Calculated properties

- C₆H₁₃Cl₂NO₂PtS (space group P1̄, No. 2): r2SCAN+rVV10 number of 2p electrons per carbon atom in filled states 3.1, occupied C 2p band center relative to the valence band maximum -4.84 eV, number of 2p electrons per oxygen atom in filled states 4.6, occupied O 2p band center relative to the valence band maximum -3.49 eV, number of 3p electrons per sulfur atom in filled states 2.4, occupied S 3p band center relative to the valence band maximum -6.23 eV
- Rb₂TiTeO₆ (space group R3, No. 146): DFT-r2SCAN number of 4p electrons per rubidium atom in filled states 6.0, occupied Rb 4p band center relative to the valence band maximum -8.69 eV, number of 3d electrons per titanium atom in filled states 1.9, occupied Ti 3d band center relative to the valence band maximum -2.41 eV, number of 5s electrons per tellurium atom in filled states 0.7, occupied Te 5s band center relative to the valence band maximum -8.59 eV
- C₄H₄CuN₃O₃ (space group Pnma, No. 62): r2SCAN+rVV10 number of 3d electrons per copper atom in filled states 9.6, occupied Cu 3d band center relative to the valence band maximum -1.03 eV, number of 2p electrons per carbon atom in filled states 2.4, occupied C 2p band center relative to the valence band maximum -6.31 eV, number of 2p electrons per oxygen atom in filled states 4.5, occupied O 2p band center relative to the valence band maximum -4.76 eV
- PdPtAu₂Sn₆ (space group P2₁/c, No. 14): DFT-r2SCAN number of 4d electrons per palladium atom in filled states 9.3, occupied Pd 4d band centre relative to EF -3.63 eV, number of 5d electrons per platinum atom in filled states 9.0, occupied Pt 5d band centre relative to EF -3.77 eV, number of 5d electrons per gold atom in filled states 9.6, occupied Au 5d band centre relative to EF -5.02 eV
- NiPd₆Pt (space group P4/mmm, No. 123): DFT-r2SCAN number of 3d electrons per nickel atom in filled states 8.6, occupied Ni 3d band centre relative to EF -2.05 eV, number of 4d electrons per palladium atom in filled states 9.3, occupied Pd 4d band centre relative to EF -2.78 eV, number of 5d electrons per platinum atom in filled states 9.0, occupied Pt 5d band centre relative to EF -2.88 eV
- Au₄GaSn₅ (space group Immm, No. 71): DFT-r2SCAN number of 5d electrons per gold atom in filled states 9.6, occupied Au 5d band centre relative to EF -5.21 eV, number of 4s electrons per gallium atom in filled states 1.6, occupied Ga 4s band centre relative to EF -5.73 eV, number of 4p electrons per gallium atom in filled states 1.8, occupied Ga 4p band centre relative to EF -3.75 eV
- C₂₀H₁₇O₂P (space group Cc, No. 9): r2SCAN+rVV10 number of 2p electrons per carbon atom in filled states 2.9, occupied C 2p band center relative to the valence band maximum -4.06 eV, number of 1s electrons per hydrogen atom in filled states 0.7, occupied H 1s band center relative to the valence band maximum -5.12 eV, number of 3p electrons per phosphorus atom in filled states 1.8, occupied P 3p band center relative to the valence band maximum -4.83 eV
- NaBi(IO₃)₄ (space group Cc, No. 9): r2SCAN+rVV10 number of 6s electrons per bismuth atom in filled states 1.9, occupied Bi 6s band center relative to the valence band maximum -7.60 eV, number of 6p electrons per bismuth atom in filled states 1.2, occupied Bi 6p band center relative to the valence band maximum -4.39 eV, number of 5p electrons per iodine atom in filled states 2.2, occupied I 5p band center relative to the valence band maximum -5.17 eV
- YAl₂Ge (space group P4/mmm, No. 123): DFT-r2SCAN number of 4d electrons per yttrium atom in filled states 2.6, occupied Y 4d band centre relative to EF -2.91 eV, number of 3p electrons per aluminum atom in filled states 1.9, occupied Al 3p band centre relative to EF -3.50 eV, number of 4s electrons per germanium atom in filled states 1.4, occupied Ge 4s band centre relative to EF -8.42 eV
- TlCeNbO₅ (space group C2/c, No. 15): DFT-r2SCAN number of 4f electrons per cerium atom in filled states 0.9, occupied Ce 4f band center relative to the valence band maximum -1.23 eV, number of 4d electrons per niobium atom in filled states 2.6, occupied Nb 4d band center relative to the valence band maximum -3.19 eV, number of 2p electrons per oxygen atom in filled states 4.7, occupied O 2p band center relative to the valence band maximum -1.97 eV
- Nb₃O₇F (space group Pnma, No. 62): DFT-r2SCAN number of 4d electrons per niobium atom in filled states 2.5, occupied Nb 4d band center relative to the valence band maximum -3.52 eV, number of 2p electrons per oxygen atom in filled states 4.8, occupied O 2p band center relative to the valence band maximum -2.21 eV, number of 2p electrons per fluorine atom in filled states 5.6, occupied F 2p band center relative to the valence band maximum -3.25 eV
- Rb₂U₃Se₈ (space group C2/m, No. 12): r2SCAN+rVV10 number of 4p electrons per rubidium atom in filled states 6.0, occupied Rb 4p band center relative to the valence band maximum -10.80 eV, number of 6d electrons per uranium atom in filled states 2.5, number of 5f electrons per uranium atom in filled states 2.8, occupied U 5f band center relative to the valence band maximum -1.16 eV, number of 4p electrons per selenium atom in filled states 4.4
- CaLaMnTiO6 (space group Pc): r2SCAN+U number of 5d electrons per lanthanum atom in filled states 1.2, occupied La 5d band center relative to the valence band maximum -4.18 eV, number of 4f electrons per lanthanum atom in filled states 0.2, occupied La 4f band center relative to the valence band maximum -3.11 eV, number of 3d electrons per manganese atom in filled states 4.9, occupied Mn 3d band center relative to the valence band maximum -4.29 eV
- Ca5Sn2Bi2 (space group Cmce): r2SCAN+rVV10 number of 6p electrons per bismuth atom in filled states 4.8, occupied Bi 6p band centre relative to EF -1.54 eV
- C17H15BrO (space group P21): r2SCAN+rVV10 number of 2p electrons per carbon atom in filled states 2.8, occupied C 2p band center relative to the valence band maximum -4.79 eV, number of 1s electrons per hydrogen atom in filled states 0.7, occupied H 1s band center relative to the valence band maximum -5.75 eV, number of 2p electrons per oxygen atom in filled states 4.7, occupied O 2p band center relative to the valence band maximum -4.42 eV
- YMn₂Ge₂ (space group I4/mmm, No. 139): DFT-r2SCAN number of 4d electrons per yttrium atom in filled states 2.1, occupied Y 4d band centre relative to EF -2.77 eV, number of 3d electrons per manganese atom in filled states 5.6, occupied Mn 3d band centre relative to EF -3.11 eV, number of 4s electrons per germanium atom in filled states 1.4, occupied Ge 4s band centre relative to EF -9.39 eV